[ωB97M-V//r²SCAN+rVV10] AlH3(NEtMe2) adsorbed on hydroxylated α-Al2O3(0001), with 15.3 bridging OH per nm², molecular adsorbate, areal density 0.73 nm⁻² (remark: not checked against measurements): adsorption energy (negative if bound) = -1.19 eV